Formula  Method  Remark  Optical constant n at 633 nm
amorphous Sn33In30Ga20Zn17 oxide  r2SCAN with HSE06's shift  a learned potential made the glass  2.061